Simulation summary

PBEsol on HSE06 geometries predicts that the B-N pair (B_Mg–N_O) in rock-salt magnesium monoxide (charge +1, spin 1/2, about Cs symmetry, nucleus: Mg with 5 O at 2.04 to 2.13 Å and 1 N at 2.25 Å, 2.25 Å from the atom with the most spin, mean of 2 alike) (remark: this charge is never the stable one; the isotropic part lacks core polarization) has a ²⁵Mg Fermi contact term a_iso of 1.89 MHz and a ²⁵Mg axial hyperfine parameter b (A∥ = a + 2b) of -0.46 MHz.